* V<sub>2</sub>W<sub>3</sub>Cr (Cmmm): r2SCAN N(E<sub>F</sub>) including spin-orbit coupling 0.45 per eV per atom, cohesive energy including spin-orbit coupling 5.93 eV per atom
* HfZrC (C2/m): r2SCAN N(E<sub>F</sub>) including spin-orbit coupling 0.59 per eV per atom, cohesive energy including spin-orbit coupling 7.13 eV per atom
* La<sub>4</sub>Bi<sub>2</sub>Te (I-42d): r2SCAN+rVV10 N(E<sub>F</sub>) including spin-orbit coupling 0.97 per eV per atom
* FrAmO<sub>2</sub> (P6<sub>3</sub>/mmc): r2SCAN N(E<sub>F</sub>) including spin-orbit coupling 0.28 per eV per atom
* La<sub>2</sub>MgNi<sub>3</sub>Sb<sub>4</sub> (P-4m2): r2SCAN N(E<sub>F</sub>) including spin-orbit coupling 0.35 per eV per atom
* ThPu<sub>2</sub>C<sub>2</sub> (R-3m): r2SCAN N(E<sub>F</sub>) including spin-orbit coupling 1.67 per eV per atom
* Mg4Ag3Au2 (C2/m): r2SCAN N(E<sub>F</sub>) including spin-orbit coupling 0.28 per eV per atom
* Rb3Cr2US6 (C2/m): r2SCAN N(E<sub>F</sub>) including spin-orbit coupling 0.14 per eV per atom
* Mg6Pt5Cu (P2/m): r2SCAN N(E<sub>F</sub>) including spin-orbit coupling 0.22 per eV per atom, cohesive energy including spin-orbit coupling 4.07 eV per atom
* Ca<sub>3</sub>AuGa<sub>3</sub>Sn<sub>2</sub> (P-62m): r2SCAN N(E<sub>F</sub>) including spin-orbit coupling 0.19 per eV per atom
* V6PtGa5 (Immm): r2SCAN N(E<sub>F</sub>) including spin-orbit coupling 0.35 per eV per atom
* La2IrSn4 (Amm2): r2SCAN N(E<sub>F</sub>) including spin-orbit coupling 0.51 per eV per atom
* Sr4AuSb2 (R-3m): r2SCAN+rVV10 N(E<sub>F</sub>) including spin-orbit coupling 0.54 per eV per atom
* Ti3Ta3Pt2 (R32): r2SCAN N(E<sub>F</sub>) including spin-orbit coupling 0.49 per eV per atom, cohesive energy including spin-orbit coupling 6.48 eV per atom
* SrAu<sub>4</sub>Ge<sub>3</sub> (P4/mmm): r2SCAN N(E<sub>F</sub>) including spin-orbit coupling 0.34 per eV per atom
* Na<sub>2</sub>TlIn<sub>6</sub> (R-3m): r2SCAN N(E<sub>F</sub>) including spin-orbit coupling 0.40 per eV per atom
* Mg2Au3Zn4 (C2/m): r2SCAN N(E<sub>F</sub>) including spin-orbit coupling 0.20 per eV per atom
* Pt5Zn (Cmmm): r2SCAN N(E<sub>F</sub>) including spin-orbit coupling 0.82 per eV per atom, cohesive energy including spin-orbit coupling 4.78 eV per atom
* Ca8Pt2Sn (C2/m): r2SCAN N(E<sub>F</sub>) including spin-orbit coupling 0.47 per eV per atom
* NiPt<sub>2</sub>Se<sub>6</sub> (C2/m): r2SCAN+rVV10 N(E<sub>F</sub>) including spin-orbit coupling 0.14 per eV per atom
* FeCo<sub>2</sub>PtN (P4/mmm): r2SCAN N(E<sub>F</sub>) including spin-orbit coupling 0.57 per eV per atom, cohesive energy including spin-orbit coupling 4.89 eV per atom
* Ti<sub>8</sub>ZnBi<sub>2</sub> (C2/m): r2SCAN N(E<sub>F</sub>) including spin-orbit coupling 0.54 per eV per atom
* Ti<sub>2</sub>PtGe<sub>2</sub> (C2/m): r2SCAN N(E<sub>F</sub>) including spin-orbit coupling 0.53 per eV per atom
* NiPt<sub>4</sub>Zn<sub>3</sub> (I4/mmm): r2SCAN N(E<sub>F</sub>) including spin-orbit coupling 0.34 per eV per atom, cohesive energy including spin-orbit coupling 4.17 eV per atom